Simulation summary

Q: What does HSE06 give for an AgSn4Sb5(100) slab (I4/mmm) (8.5-Å-thick slab)?
A: The work function Φ is 4.6 eV.

Q: What does r2SCAN give for Mn(Ru) in Mg2RuH4 (Cmcm) (1 of 8 replaced)?
A: The calculated largest gap near E_F is 0.999 eV and the calculated occupied-unoccupied gap is 0.999 eV.

Q: What does r2SCAN give for HfZrIr2W2 (Imm2)?
A: The volumetric mass density is 16.21 g/cm^3, the average nearest-neighbour interatomic distance is 2.746 Å, the unit-cell edge length a is 5.115 Å, the lattice parameter b is 5.451 Å, the unit-cell parameter c is 7.506 Å and the mean separation ⟨d⟩ between tungsten and its 6 closest neighbors is 2.618 Å.

Task: estimate the SOGGA result for K(Sr) (site 2 of 2) in Sr3Fe2CoO9 (P-3m1) (1 of 9 replaced).
Answer: near-Fermi-level density of states (DOS, window half-width ≈ 0.4 eV) 0.354 states/eV per atom, spin polarization near E_F -47.55 %, total magnetization of the cell 28.8 Bohr magnetons and maximum site-projected spin moment 2.750 Bohr magnetons

Q: What does r2SCAN+rVV10 give for an ordered Mn2Ga0.5Al2.5(100) slab (C2/m) (17.7-Å-thick slab)?
A: The work function Φ is 4.6 eV.

Task: estimate the HSE06 result for Ni(Si)^0 in BeNi2Si (P4/mmm) (32-atom cell, chemical potentials of the pure elements) (remark: doubtful: it includes the strain energy of another functional's geometry).
Answer: defect formation energy 0.5 eV

Task: estimate the HSE06 result for Pd8BiP3 (Cm).
Answer: formation energy per atom -0.6 eV per atom

Q: What does HSE03 give for a MgCuInTe3(010) slab (Cm) (6.6-Å-thick slab)?
A: The electron affinity (EA) is 3.9 eV.

Task: estimate the rSCAN result for Ge(Sn) in MoSn2 (I4/mcm) (1 of 16 replaced) (remark: doubtful: it includes the strain energy of another functional's geometry).
Answer: ΔE_sub 0.2 eV

Task: estimate the mBEEF result for a neutral Al-on-Nb antisite in Heusler NbCo2Al (Fm-3m) (32-atom cell, from the pure elements) (remark: doubtful: it includes the strain energy of another functional's geometry).
Answer: defect formation energy 0.1 eV

Task: estimate the r2SCAN+rVV10 result for Rb2CrF5 (P4/mmm).
Answer: maximum site-projected spin moment 2.517 Bohr magnetons

Task: estimate the PBEsol result for a Fe2Ga3(0001) slab (P-3m1) (19.5-Å-thick slab).
Answer: total magnetic moment per atom 0.7 μB/atom

Task: estimate the PBEsol result for Al(Zn) in Pd7ZnSb2As2 (C2/m) (1 of 4 replaced).
Answer: unit-cell edge length a 5.438 Å, lattice parameter b 5.436 Å, unit-cell parameter c 15.17 Å, ⟨d_NN⟩ (dopant site, 12-fold coordination) 2.731 Å and relative change in volume per atom 0.015 %

Task: estimate the r2SCAN result for Cl(S) in Li2BaSiSSe3 (Cm) (1 of 8 replaced).
Answer: total magnetization of the cell 1 Bohr magnetons and maximum site-projected spin moment 0.312 Bohr magnetons

Task: estimate the r2SCAN+SOC result for a Ti3GaN(101) slab (P4/mbm) (13.5-Å-thick slab) (remark: doubtful: it includes the strain energy of another functional's geometry).
Answer: γ_surf 2.4 J/m2

Task: estimate the HSE06 result for a TiTa2Nb6(001) slab (C2/m) (5.0-Å-thick slab).
Answer: calculated band gap 0.0 eV

Task: estimate the PBEsol result for rocksalt InAs (Fm-3m) (remark: doubtful).
Answer: near-Fermi-level density of states (DOS, window half-width ≈ 0.4 eV) 0.434 states/eV per atom

Q: What does SOGGA give for a Fe5PtPdNi3(010) slab (Amm2) (7.2-Å-thick slab)?
A: The near-Fermi-level density of states (DOS, window half-width ≈ 0.2 eV) is 1.028 states/eV per atom, the spin polarization near E_F is -61.77 % and the maximum site-projected spin moment is 3.022 Bohr magnetons.

Task: estimate the PBEsol result for a RuInO4(001) slab (P2/c) (10.4-Å-thick slab) (remark: not the ground state).
Answer: near-Fermi-level density of states (DOS, window half-width ≈ 0.2 eV) 0.327 states/eV per atom, spin polarization near E_F -18.00 % and maximum site-projected spin moment 1.272 Bohr magnetons

Task: estimate the HSE06 result for a RuPt8(110) slab (I4/mmm) (11.7-Å-thick slab).
Answer: work function Φ 5.7 eV

Q: What does HSE06 give for Pb(Cd)^0 in Pb2CdSe3 (P-3m1) (24 atoms per supercell)?
A: The calculated largest gap near E_F is 0.599 eV and the calculated occupied-unoccupied gap is 0.599 eV.

Task: estimate the HSE06@PBE result for a two-dimensional structure of SnO2 (P-3m1) (number of layers: 2).
Answer: ionization energy 9.6 eV
In experiments on SnO2 (P42/mnm), the ionisation energy is 7.9 eV (valence band maximum relative to vacuum).

Q: What does PBEsol give for Al(Ir)^0 in Ti3Ir2NiInAl2 (Amm2) (27 atoms per supercell)?
A: The near-Fermi-level density of states (DOS, window half-width ≈ 0.4 eV) is 0.505 states/eV per atom.

Q: What does PBEsol give for a ZrCoSi(100) slab (P4/nmm) (13.0-Å-thick slab)?
A: The near-Fermi-level density of states (DOS, window half-width ≈ 0.2 eV) is 0.703 states/eV per atom.

Q: What does PBEsol give for Sc2HfInC (P4/mmm)?
A: The near-Fermi-level density of states (DOS, window half-width ≈ 0.4 eV) is 0.401 states/eV per atom.

Q: What does HSE06 give for Se(O) in a sheet of Ge2O3 (1 of 18 replaced)?
A: The calculated largest gap near E_F is 4.275 eV and the calculated occupied-unoccupied gap is 4.275 eV.

Task: estimate the PBEsol result for a thin (001)-oriented layer of Pb3S2Br2 (~8 Å thick, indexed on the ordered crystal's axes, outermost Br replaced by I).
Answer: electron affinity (EA) 3.8 eV

Task: estimate the r2SCAN result for Y6RuIn2 (P-62m).
Answer: near-Fermi-level density of states (DOS, window half-width ≈ 0.4 eV) 1.110 states/eV per atom

Task: estimate the PBEsol result for MnCo4Te6 (R-3) (remark: not the ground state).
Answer: compression modulus 102 GPa

Q: What does EAM (force field) give for Ti2CoPd (P4/mmm)?
A: The C44 is 79.67 GPa, the ν_VRH is 0.377, the speed of sound (longitudinal, polycrystalline) is 5.114 km/s, the isotropic aggregate V_S is 2.272 km/s and the θ_D from the mean sound velocity is 306.9 K.

Q: What does r2SCAN give for Mo(Nb) (site 1 of 3) in Nb3WSi2C6 (P3m1) (1 of 9 replaced)?
A: The ΔE_sub is 0.9 eV.

Q: What does HSEsol give for As substituting for In in phi-AgIn2 (I4/mcm) (1 in 16)?
A: The near-Fermi-level density of states (DOS, window half-width ≈ 0.4 eV) is 0.304 states/eV per atom.